ordered Zn0.75Hg0.25Te (P-43m) by PBE => ΔE_mix vs. F-43m ZnTe and F-43m HgTe 11.01 meV atom⁻¹
ordered Zn0.25Hg0.75Te (P-43m) by Stillinger-Weber (force field) => ΔE_mix vs. F-43m ZnTe and F-43m HgTe 5.439 meV atom⁻¹